First-principles data

Task: estimate the r2SCAN meta-GGA result for the 193Ir Mössbauer spectrum of CrRuIr₂ in No. 123.
Answer: quadrupole splitting ΔEQ of Ir -0.77 mm/s, principal EFG component Vzz at the Ir site -4.76 ×10²¹ V/m² and electric field gradient asymmetry η at the iridium nucleus 0.55

Task: estimate the r2SCAN meta-GGA result for Zr2CoAu in Amm2.
Answer: magnitude of the Au quadrupole coupling constant 480 MHz and highest zero-field quadrupole resonance frequency of the Au nuclei 240 MHz

Q: What does r2SCAN + SOC give for VPd₄Cu in No. 47?
A: The orbital contribution to the V magnetic moment with spins oriented along the a axis is 0.025 Bohr magnetons and the m_orb(V) for M ∥ c is 0.007 Bohr magnetons.

Q: What does r2SCAN meta-GGA give for PbBAsO₅ in No. 144 (at 300 K)?
A: The four-phonon share of heat-carrying phonon scattering in per cent is 8 and the off-diagonal contribution to lattice thermal conductivity in percent is 32.

Q: What does r2SCAN + SOC give for Mo2NiPt8 in C2/m?
A: The orbital moment μL of Mo for spins parallel to [0.47 0 1] is -0.007 Bohr magnetons, the orbital moment μL of Ni for spins parallel to [0.47 0 1] is 0.028 Bohr magnetons, the μ_orb of Mo (spins ∥ b) is -0.008 Bohr magnetons and the μ_orb of Ni (spins ∥ b) is 0.037 Bohr magnetons.

Task: estimate the r2SCAN meta-GGA result for La2AuAl in P4/mmm.
Answer: magnitude of the Au quadrupole coupling constant 9.34 MHz and highest zero-field quadrupole resonance frequency of the Au nuclei 4.67 MHz

Task: estimate the r2SCAN with HSE06 band edges result for Hf on AlGaSb2(001) (remark: this method failed a lab check: a barrier's change between two contacts on one III–V crystal; this method failed a lab check: a barrier's change between two nitrides or other such compounds on Si or Ge).
Answer: hole injection barrier 0.39 eV

Task: estimate the G0W0@r2SCAN, plus r2SCAN's shift by spin-orbit coupling result for ordered Ba₀.₆Sr₀.₄TiO₃ in No. 12 (on the r2SCAN structure).
Answer: calculated band gap Eg 3.24 eV
In experiments on Ba0.6Sr0.4TiO3 (alloy, Pm-3m), the optical gap is 3.1 eV (ceramic, UV-vis absorption).

Q: What does r2SCAN + SOC give for Fe3Rh12Ir in P4/mmm?
A: The MCA constant is -1.50 MJ/m³ and the magneto-crystalline anisotropy energy E_MCA is -0.68 meV per magnetic atom.

Task: estimate the r2SCAN+rVV10 with HSE06 band edges result for monolayer Bi₂Te₂S stacked on monolayer germanium monohydride (remark: unreliable, as it has next to no gap; this method failed a lab check: barrier for holes).
Answer: valence-band offset (GeH minus Bi₂Te₂S) 0.463 eV

Q: What does r2SCAN meta-GGA give for the 197Au Mössbauer spectrum of Ba₂Au₆Ga in No. 164?
A: The quadrupole splitting ΔEQ of Au is 1.43 mm/s, the principal EFG component Vzz at the Au site is 11.9 ×10²¹ V/m² and the electric field gradient asymmetry η at the gold nucleus is 0.91.

Q: What does r2SCAN with HSE06 band edges give for a substitutional Nb impurity at the Zr site (NbZr) in Mg₆ZrO₈ in No. 225 (remark: The perfect crystal gains by a distortion that a defect or a carrier set off in another calculation, so it is probably unstable at 0 K, and these numbers are for the undistorted form)?
A: The (0/+1) defect level above the top of the valence band is 4.50 eV, the donor ionization energy (0/+1) is 1.71 eV, the acceptor ionization energy (−1/0) is 5.54 eV and the (−1/0) defect level below the bottom of the conduction band is 0.67 eV.

Task: estimate the r2SCAN meta-GGA result for the 193Ir Mössbauer spectrum of Rh₂IrZn₈ in No. 71.
Answer: quadrupole splitting ΔEQ of Ir 1.80 mm/s, principal EFG component Vzz at the Ir site 11.6 ×10²¹ V/m² and electric field gradient asymmetry η at the iridium nucleus 0.21

Task: estimate the r2SCAN + SOC result for holes in CaFe2O4-type strontium yttrium oxide.
Answer: largest ratio of power factor to scattering time at 900 K 19 ×10¹⁰ W/(m K² s)

Task: estimate the HSE06 hybrid DFT result for a N–F defect pair (NO–FO) in alpha-quartz silicon dioxide in No. 154 (remark: F_O–N_O(+1) is lower with its parts further apart; F_O–N_O(0) is lower with its parts further apart).
Answer: (0/+1) defect level above the top of the valence band 2.25 eV and donor ionization energy (0/+1) 5.56 eV

Q: What does r2SCAN + SOC give for ScFe₂Al₄ in No. 139?
A: The MCA constant is 0.083 MJ/m³ and the magneto-crystalline anisotropy energy E_MCA is 0.027 meV per magnetic atom.

Q: What does r2SCAN+rVV10 give for TlHgAuS2 in P2/c?
A: The electric field gradient asymmetry η at the thallium nucleus is 0.94, the principal EFG component Vzz at the Hg site is -17.2 ×10²¹ V/m², the electric field gradient asymmetry η at the mercury nucleus is 0.96, the magnitude of the Hg quadrupole coupling constant is 161 MHz and the highest zero-field quadrupole resonance frequency of the Hg nuclei is 92.1 MHz.

Q: What does r2SCAN meta-GGA give for the 197Au Mössbauer spectrum of Pt3Au2Ga8 in Cmmm?
A: The quadrupole splitting ΔEQ of Au is 0.85 mm/s, the principal EFG component Vzz at the Au site is 7.96 ×10²¹ V/m² and the electric field gradient asymmetry η at the gold nucleus is 0.13.

Task: estimate the r2SCAN + SOC result for EuHI in No. 129.
Answer: m_orb(Eu) for M ∥ c -0.038 Bohr magnetons, m_orb(I) for M ∥ c 0.004 Bohr magnetons and orbital contribution to the Eu magnetic moment with spins oriented along the a axis -0.027 Bohr magnetons

Task: estimate the r2SCAN+rVV10 result for the 193Ir Mössbauer spectrum of Ba₂CoIr in No. 160.
Answer: quadrupole splitting ΔEQ of Ir 1.60 mm/s, principal EFG component Vzz at the Ir site 10.4 ×10²¹ V/m² and electric field gradient asymmetry η at the iridium nucleus 0.00

Task: estimate the r2SCAN+rVV10 result for the 197Au Mössbauer spectrum of CsAuPaTe₃ in No. 63.
Answer: quadrupole splitting ΔEQ of Au -0.48 mm/s, principal EFG component Vzz at the Au site -4.53 ×10²¹ V/m² and electric field gradient asymmetry η at the gold nucleus 0.18

Q: What does r2SCAN meta-GGA give for Zr₂Co₂Ga in No. 71?
A: The spin wave stiffness D is 540 meV Å² and the exchange stiffness constant is 4.2 pJ/m.

Q: What does r2SCAN+rVV10 give for K₂PaSnS₄ in No. 10?
A: The formation enthalpy is -1.46 eV/atom.

Q: What does r2SCAN meta-GGA give for TaVRhPt in No. 47?
A: The electric field gradient asymmetry η at the rhodium nucleus is 0.49, the principal EFG component Vzz at the Pt site is -6.72 ×10²¹ V/m² and the electric field gradient asymmetry η at the platinum nucleus is 0.18.

Q: What does r2SCAN+rVV10 give for BaAuSe₂ in No. 99?
A: The magnitude of the Au quadrupole coupling constant is 246 MHz and the highest zero-field quadrupole resonance frequency of the Au nuclei is 123 MHz.

Task: estimate the r2SCAN meta-GGA result for a Hf–Hf defect pair (HfAl–HfAl) in rhombohedral lanthanum aluminum oxide in No. 167.
Answer: metastable (+1/+2) defect level above the top of the valence band 4.35 eV

Q: What does r2SCAN+rVV10 give for HgPuBr₆ in No. 12?
A: The principal EFG component Vzz at the Hg site is 22.7 ×10²¹ V/m², the electric field gradient asymmetry η at the mercury nucleus is 0.02, the magnitude of the Hg quadrupole coupling constant is 212 MHz and the highest zero-field quadrupole resonance frequency of the Hg nuclei is 106 MHz.

Q: What does r2SCAN with HSE06 band edges give for antisite Ga on the N sublattice (GaN) in ordered Sc₀.₁₂₅Ga₀.₈₇₅N in No. 8 (site 2a at 0.69 0 0.0) (remark: further charges may be stable)?
A: The unpaired electron count at charge +2 is 2.

Q: What does r2SCAN + SOC give for La₂Co₂In in No. 65?
A: The MCA constant is 0.011 MJ/m³ and the magneto-crystalline anisotropy energy E_MCA is 0.0043 meV per magnetic atom.

Task: estimate the r2SCAN meta-GGA result for tugtupite (Na₄BeAlSi₄O₁₂Cl).
Answer: one-dimensional r.m.s. amplitude of vibration of sodium atoms at 0 K 0.068 Å, one-dimensional r.m.s. amplitude of vibration of beryllium atoms at 0 K 0.059 Å, one-dimensional r.m.s. amplitude of vibration of aluminum atoms at 0 K 0.044 Å, one-dimensional r.m.s. amplitude of vibration of silicon atoms at 0 K 0.041 Å, one-dimensional r.m.s. amplitude of vibration of oxygen atoms at 0 K 0.059 Å and one-dimensional r.m.s. amplitude of vibration of chlorine atoms at 0 K 0.067 Å

Task: estimate the r2SCAN + SOC result for KMnVS₃ in No. 63.
Answer: MCA constant 0.034 MJ/m³ and magneto-crystalline anisotropy energy E_MCA 0.014 meV per magnetic atom

Q: What does r2SCAN + SOC give for Mn₂Ge in No. 139?
A: The MCA constant is 0.44 MJ/m³, the magneto-crystalline anisotropy energy E_MCA is 0.061 meV per magnetic atom, the anisotropy field Ba is 1.5 T, the magnetic hardness parameter √(K/(μ₀M_s²)) is 1.03 and the theoretical maximum energy product is 103 kJ/m³.